Simulation summary

r2SCAN with HSE06's shift gives a-Ge₀.₃₈Te₀.₃₄Sb₀.₁₆As₀.₁₂ (remark: a learned potential made the glass) an index of refraction at 1550 nm of 4.962.
r2SCAN with HSE06's shift gives amorphous Sb18Si6Se76 (remark: a learned potential made the glass) an index of refraction at 1550 nm of 3.043.
r2SCAN with HSE06's shift predicts that a-Te₀.₄₅Se₀.₃₆Si₀.₁₄Ge₀.₀₅ (remark: a learned potential made the glass) has an index of refraction at 1550 nm of 3.262.
r2SCAN with HSE06's shift predicts that a-Se₀.₄₇Ge₀.₃₃Te₀.₂ (remark: a learned potential made the glass) has an index of refraction at 1550 nm of 2.860.